Calculations on a Ga atom (bonded to 5 O; to 4 O without the defect; 3.34 Å from the defect) at an O vacancy (charge +2; the missing O was bonded to 3 Ga; nearest metals Ga at 1.8 Å, Ga at 2.0 Å, Ga at 2.3 Å, Ga at 2.5 Å and Ga at 3.2 Å) in amorphous indium gallium oxide with an atomic In:Ga ratio of 1:5 with HSE06 on r2SCAN geometries (remark: such values missed their lab check; a learned potential made the glass; includes a lasting rearrangement of the glass) yield a NQCC C_Q for Ga-71 of 26.0 MHz.
Calculations on a Ga atom (bonded to 5 O at 1.83 to 2.25 Å) in Ga₂O₃ (amorphous) (pristine, quenched model 5) with r2SCAN with semicore states (remark: such values missed their lab check; a learned potential made the glass) yield a NQCC C_Q for Ga-71 of -22.3 MHz.
With HSE06 on r2SCAN geometries, we obtain for a Ga atom (bonded to 5 O; 3.07 Å from the defect) at interstitial H (charge +1; as a hydroxyl; nearest metals Ga at 2.4 Å, Ga at 2.4 Å, Ga at 2.8 Å, Ga at 3.0 Å and Ga at 3.1 Å) in amorphous gallium zinc oxide with an atomic Ga:Zn ratio of 5:1 (remark: such values missed their lab check; a learned potential made the glass) a NQCC C_Q for Ga-71 of 9.0 MHz.
Calculations on a Ga atom (bonded to 5 O; 3.68 Å from the defect) at interstitial H (charge -1; as H on metal; nearest metals Zn at 1.6 Å, Ga at 1.8 Å, Ga at 2.4 Å, Ga at 2.8 Å and Ga at 2.9 Å) in amorphous 1:4:1 indium-gallium-zinc oxide with HSE06 on r2SCAN geometries (remark: such values missed their lab check; a learned potential made the glass; usually not the lowest form at this charge; includes a lasting rearrangement of the glass) yield a NQCC C_Q for Ga-71 of 10.9 MHz.